[PBEsol ΔSCF on r2SCAN+rVV10 geometries] amorphous SiO2 with 4.1 Si-CH3 groups/nm², O atom (in a molecule with no bond to the surface; bonded to S; one of 2 alike) of intact adsorbed MeSO3H, surface concentration Γ = 0.69 nm⁻² (remark: its lab check passed, but had no case like this; one small patch, and a learned potential made the glass): O 1s core ionization energy (relative to the vacuum level of the surface with no adsorbate, calibrated using one experimental peak) = 536.81 eV, ΔBE(O 1s) vs. the substrate peak = -0.50 eV
[PBEsol ΔSCF on r2SCAN+rVV10 geometries] a-Al2O3 functionalized with OH at 7.2 groups/nm², surface O atom (bonded to 3 Al; accepting an H bond from O; 3.0 Å below the adsorbate-free surface's top heavy atom) beside intact adsorbed SiF4, surface concentration Γ = 0.90 nm⁻² (remark: its lab check passed, but had no case like this; one small patch, and a learned potential made the glass; the surface is metastable, as it has a lower form; a bond of the surface opens): O 1s core ionization energy (relative to the vacuum level of the surface with no adsorbate, calibrated using one experimental peak) = 536.13 eV, ΔBE(O 1s) vs. the substrate peak = 0.08 eV
[r2SCAN ΔSCF on r2SCAN+rVV10 geometries] fluorinated wurtzite ZnO(10-10), with 11.9 F per nm², surface O atom (bonded to 4 Zn; 1.7 Å below the adsorbate-free surface's top heavy atom) beside reacted HCOOH (split into CHO2 (on Zn) and H (on O)), surface concentration Γ = 0.75 nm⁻² (remark: its lab check passed, but had no case like this; the surface is metastable, as it has a lower form; other products may be lower): O 1s core ionization energy (relative to the vacuum level of the surface with no adsorbate, calibrated using one experimental peak) = 537.20 eV, ΔBE(O 1s) vs. the substrate peak = 0.03 eV, initial-state contribution to the O 1s core-level shift relative to the substrate peak = -0.22 eV, core-hole screening contribution to the O 1s BE shift relative to the substrate signal = 0.25 eV
[PBEsol ΔSCF on r2SCAN+rVV10 geometries] hydroxylated monoclinic ZrO2(-111), with 4.5 bridging OH per nm², surface O atom (bonded to H, O and Zr; donating an H bond to F; 0.2 Å above the adsorbate-free surface's top heavy atom) beside reacted F2 (split into 2 × F (on Zr)), coverage 0.75 per nm² (remark: its lab check passed, but had no case like this; other products may be lower; less sure, as electrons probably drifted into a level that the hole pulls down): O 1s core ionization energy (relative to the vacuum level of the surface with no adsorbate, calibrated using one experimental peak) = 538.53 eV, ΔBE(O 1s) vs. the substrate peak = 3.70 eV